DFT results

r2SCAN+rVV10 predicts that orthorhombic MgLa$_{3}$N [Pmmm] has a density of states within about 0.2 eV of the Fermi energy of 0.963 states/eV per atom.